{"compound": "Zr2CuAl", "space_group": "Pmmm", "method": "r²SCAN", "density of states within about 0.2 eV of the Fermi energy [states/eV per atom]": 0.689, "average band velocity magnitude at E_F [10⁵ m/s]": 4.558, "direction-averaged Drude plasma frequency [eV]": 5.021, "(ρλ)_avg over directions [10⁻¹⁶ Ω m²]": 10.54}
{"compound": "orthorhombic NbWTiC3", "space_group": "Amm2", "method": "r²SCAN", "density of states within about 0.2 eV of the Fermi energy [states/eV per atom]": 0.602, "direction-averaged Drude plasma frequency [eV]": 3.583, "(ρλ)_avg over directions [10⁻¹⁶ Ω m²]": 11.75}